In(101)/WB(112) interface
functional: r2SCAN+rVV10
interface separation energy: 1.82 J/m2
work of adhesion (capped at twice the metal surface energy): 1.03 J/m2
equilibrium contact angle: 0 deg
metal–substrate distance: 2.09 angstrom